Calculated properties

- GaN in the NaCl (B1) structure containing 2.08% lithium and 4.17% silicon on the metal sites, σ = 0, single SQS configuration, Ga₄₅Si₂LiN₄₈: HSE06 on r²SCAN+rVV10 geometries (remark: this method missed its lab check) calculated band gap (counting any defect levels) 2.0 eV
- antipolar orthorhombic (Pbca) HfO2 with Ca on 3.12% of the cation sites, compensating vacancies on 1.56% of the O sites and uncompensated vacancies on 3.12% of the O sites, stress-free, one quasi-random Hf31CaO61 cell: HSE06 on r²SCAN+rVV10 geometries (remark: not checked against measurements) calculated band gap (counting any defect levels) 2.5 eV
- polar Pca2₁ phase of HfO₂ with 6.25 cat.% Mg and compensating vacancies on 3.12% of O sites, film orientation (001), -2% biaxial strain, single quasi-random Hf₃₀Mg₂O₆₂ supercell, lowest unconstrained path located for switching 32 formula units: HSE06 on r²SCAN+rVV10 geometries calculated band gap (at the transition state) 5.9 eV
- a (100) superlattice of anatase TiO2 and SiO2, 3 and 1 cation planes in turn, stress-free, space group Pmma: DFT-LDA (remark: not checked against measurements) calculated band gap 1.8 eV
- polar Pca2₁ phase of HfO₂ with 6.25 cat.% Gd and F on 3.12% of anion sites, zero external stress, one special quasi-random Hf₃₀Gd₂O₆₂F₂ cell, domain-wall-free switching with interchange of the spacer and polar layers: HSE06 on r²SCAN+rVV10 geometries (remark: another path to the same state is lower; 4f levels left out) calculated band gap (at the transition state) 6.7 eV
- Si/Ce co-doped tetragonal Hf₀.₅Zr₀.₅O₂ (P42/nmc) with 6.25% Si and 6.25% Ce on the cation sites, σ = 0, single SQS configuration, Hf₁₄Zr₁₄Si₂Ce₂O₆₄: DFT-LDA (remark: not checked against measurements; the tetragonal cell is distorted, and is tetragonal only on average) calculated band gap (counting any defect levels) 2.2 eV
- a parallel bilayer of MgCl2 on SnS2 in AbC AbC stacking, sites lettered from the bottom, anions in capitals, strained to a common lattice: rev-vdW-DF2 with spin-orbit coupling (remark: not checked against measurements) calculated band gap 1.5 eV
- P21/c ZrO₂ with 6.25% of the cations replaced by Ge and 6.25% by Sn, σ = 0, single SQS configuration, Zr₂₈Ge₂Sn₂O₆₄: HSE06 on r²SCAN+rVV10 geometries (remark: not checked against measurements) calculated band gap (counting any defect levels) 5.2 eV
- Si/Sn-codoped ZrO₂ in the antipolar Pbca phase, 6.25 cation% Si and 6.25 cation% Sn, σ = 0, single SQS configuration, Zr₂₈Si₂Sn₂O₆₄: DFT-LDA (remark: not checked against measurements) calculated band gap (counting any defect levels) 3.4 eV
- Bi-substituted CaTiO₃ perovskite (2 Bi replacing Ca, 1 Ca vacancy, 8-f.u. cell), unstressed, most stable arrangement identified, Pm space group: HSE06 on r²SCAN+rVV10 geometries (remark: not checked against measurements) calculated band gap 3.3 eV
- perovskite superlattice with BaTiO₃ and BaZrO₃ layered parallel to the (110) plane, 1/1 cation-plane stacking, zero stress, P4mm symmetry: HSE06 on r²SCAN+rVV10 geometries (remark: not checked against measurements) calculated band gap 4.0 eV
- polar Pca2₁ phase of HfO₂ with 6.25 cat.% Er and compensating vacancies on 1.56% of O sites, (111)-oriented film at -2% epitaxial strain, biaxial, one Hf₃₀Er₂O₆₃ special quasirandom structure, uniform switching through the t-phase: HSE06 on r²SCAN+rVV10 geometries (remark: 4f levels left out) calculated band gap (at the transition state) 5.4 eV
- monoclinic ZrO₂ of space group P21/c doped with Al (6.25% of cation sites) and Si (3.12% of cation sites), compensated by vacancies on 1.56% of O sites, σ = 0, single SQS configuration, Zr₂₉Al₂SiO₆₃: HSE06 on r²SCAN+rVV10 geometries (remark: not checked against measurements; the monoclinic phase is strongly distorted) calculated band gap (counting any defect levels) 5.3 eV
- polar o-HfO₂ co-doped on the cation sublattice with Si (3.12%) and Ce (3.12%), σ = 0, single SQS configuration, Hf₃₀SiCeO₆₄: DFT-LDA (remark: not checked against measurements) calculated band gap (counting any defect levels) 2.1 eV
- (Nb, N) co-substituted perovskite SrZrO₃ (1 Nb on Zr sites and 1 N on O sites per 8 formula units), energetically preferred among sampled configurations, mechanically free, P1 structure: HSE06 on r²SCAN+rVV10 geometries (remark: not checked against measurements) calculated band gap 4.2 eV
- ZrO₂:Y,Cl (antipolar Pbca, Y = 6.25% of cations, Cl = 3.12% of anions), σ = 0, single SQS configuration, Zr₃₀Y₂O₆₂Cl₂: DFT-LDA (remark: not checked against measurements) calculated band gap (counting any defect levels) 3.7 eV